Simulation summary

formula, theory, result
film of Cu2HgGeS4(110) on SiC2N4(110), r2SCAN+rVV10, work of separation W_sep 0.41 J/m²; shortest film–substrate distance 1.88 angstrom; dipole potential step across the interface 1.03 eV
film of Pt2Ge(10-10) on RuO2(100), r2SCAN+rVV10, work of separation W_sep 1.63 J/m²; shortest film–substrate distance 1.84 angstrom; work function difference (film minus the substrate) -0.58 eV